Calculated properties

ScFe6Co6 in Immm, no. 71 by DFT-r2SCAN → calculated band gap 0.00 eV
Mg2Ni4GeO8 in I4/mmm, no. 139 by r2SCAN+U → formation energy -1.89 eV/atom